{"formula": "Li2ZnBr2I2", "sg": "P1, triclinic", "case": "under uniaxial strain of +2% in the [010] direction, other dimensions fixed", "xc": "r²SCAN", "energy relative to the unstrained cell [meV/atom]": 0.773, "uniaxial stress, positive in tension [GPa]": 0.392}
{"formula": "YAuO3", "sg": "R-3c, rhombohedral", "xc": "r²SCAN", "volume [Å³ per atom]": 12.9}
{"formula": "InGa3As3Bi", "sg": "R3m, rhombohedral", "xc": "r²SCAN", "energy of formation [eV per atom]": -0.24}
{"formula": "Co4CuSe8", "sg": "F-43m, cubic", "case": "(111) plane strained biaxially by +1%", "xc": "r²SCAN", "density of states within about 0.4 eV of the Fermi level [states/eV per atom]": 0.516, "energy relative to the unstrained cell [meV/atom]": 0.984, "mean in-plane stress, positive in tension [GPa]": 1.004}
{"formula": "Sr2Sc2O5", "sg": "P4/mmm, tetragonal", "xc": "DD-RSH-CAM", "onset of strong absorption (10 per μm) [eV]": 6.969, "reflectance at 589 nm [%]": 8.987, "refractive index at 589 nm": 1.856, "extinction coefficient at 589 nm": 0.000, "refractive index at 193 nm": 2.273, "extinction coefficient at 193 nm": 0.079}
{"formula": "Fe4MnCoPt4Ni2", "sg": "P4mm, tetragonal", "xc": "GGA-PBEsol", "energy of formation [eV per atom]": -0.09}
{"formula": "W2Si", "sg": "P-31m, trigonal", "case": "(0001) plane strained biaxially by -1%", "xc": "r²SCAN", "reflectance at 589 nm [%]": 50.02, "refractive index at 589 nm": 4.500, "extinction coefficient at 589 nm": 2.401, "refractive index at 193 nm": 1.613, "extinction coefficient at 193 nm": 2.636}
{"formula": "Hf2MoSe3Te3", "sg": "P3m1, trigonal", "xc": "HSE", "density of states within about 0.2 eV of the Fermi level [states/eV per atom]": 0.162}
{"formula": "Sc2CoAlO6", "sg": "R3, rhombohedral", "xc": "GGA-PBEsol", "hole mass (harmonic mean over directions) [m_e]": 3.717}
{"formula": "HfTi2Cr2N5", "sg": "R3m, rhombohedral", "case": "+2.4% biaxial strain parallel to (0001), zero out-of-plane strain", "xc": "HSE", "net moment [μB per atom]": 0.55}
{"formula": "UPtSn", "sg": "P-62m, hexagonal", "case": "under uniaxial strain of +1.5% in the [1-100] direction, other dimensions fixed", "xc": "GGA-PBEsol", "mean distance to the nearest neighbour [Å]": 2.859, "shortest distance from Sn to its first shell of neighbours [Å]": 2.780, "longest distance from Sn to its first shell of neighbours [Å]": 2.799}
{"formula": "tetragonal WO3", "sg": "P4/ncc", "case": "+1.5% uniaxial strain along [001]", "xc": "PET-OMAD-S (machine-learned potential)", "energy relative to the unstrained cell [meV/atom]": 1.480, "uniaxial stress, positive in tension [GPa]": 2.177}